{"compound": "cubic Bi1 Lu1 O6 Ra2", "space_group": "Fm-3m, no. 225", "method": "r2SCAN", "m_e* (DOS) [mₑ]": 0.30, "CB effective density of states at 300 K [per cm³]": 4.2e+18, "energy separation to the next conduction band [eV]": 3.66, "hole eff. mass [mₑ]": 1.3, "hole DOS effective mass [mₑ]": 13, "N_V (300 K) [per cm³]": 1.1e+21}
{"compound": "C14H34N12O12S4", "space_group": "P-1", "method": "r2SCAN+rVV10", "m_e* (DOS) [mₑ]": 13, "CB effective density of states at 300 K [per cm³]": 1.2e+21, "energy separation to the next conduction band [eV]": 0.22, "hole eff. mass [mₑ]": 15, "hole DOS effective mass [mₑ]": 8.1, "N_V (300 K) [per cm³]": 5.8e+20}
{"compound": "tetragonal Cr1 O4 Sb1", "space_group": "I41md, no. 109", "method": "r2SCAN+U", "m_e* (DOS) [mₑ]": 0.39, "CB effective density of states at 300 K [per cm³]": 6e+18, "energy offset of the next same-spin conduction band [eV]": 1.57, "hole eff. mass [mₑ]": 3.0, "hole DOS effective mass [mₑ]": 3.1, "N_V (300 K) [per cm³]": 1.3e+20}
{"compound": "HfSeS", "space_group": "P3m1", "method": "r2SCAN+rVV10", "m_e* (DOS) [mₑ]": 2.1, "CB effective density of states at 300 K [per cm³]": 7.5e+19, "energy separation to the next conduction band [eV]": 2.60, "hole eff. mass [mₑ]": 0.41, "hole DOS effective mass [mₑ]": 1.1, "N_V (300 K) [per cm³]": 2.8e+19}